Calculated properties

r2SCAN run on Co-Pd compound Co8Pd (space group I4/mmm) finished: spectral extent of optical hyperbolicity = 0.00 eV
r2SCAN run on yttrium platinum germanide (YPt2Ge2) (space group P4/nmm) finished: spectral extent of optical hyperbolicity = 0.00 eV
r2SCAN run on Ag (elemental silver) (space group R-3m) finished: spectral extent of optical hyperbolicity = 0.00 eV
r2SCAN run on Yb-Au compound YbAu3 (space group Pmmn) finished: spectral extent of optical hyperbolicity = 0.00 eV
r2SCAN run on Mg-Pd compound Mg3Pd (space group P63cm) finished: spectral extent of optical hyperbolicity = 0.00 eV
r2SCAN run on Pd2Te (space group Pnma) finished: spectral extent of optical hyperbolicity = 0.00 eV
r2SCAN run on hafnium nickel phosphide (HfNi4P2) (space group P42/mnm) finished: spectral extent of optical hyperbolicity = 0.00 eV
r2SCAN run on NiRh3Zn4 (space group P4/mmm) finished: spectral extent of optical hyperbolicity = 0.00 eV
r2SCAN run on lanthanum iridium carbide (LaIrC) (space group P42/mmc) finished: spectral extent of optical hyperbolicity = 0.00 eV
r2SCAN run on zirconium indium nitride (Zr4InN) (space group P2/m) finished: spectral extent of optical hyperbolicity = 0.00 eV
r2SCAN run on Ni5SbP (space group P4/mmm) finished: spectral extent of optical hyperbolicity = 0.00 eV
r2SCAN run on Ca-Ni-In compound Ca3Ni8In4 (space group P63mc) finished: spectral extent of optical hyperbolicity = 0.00 eV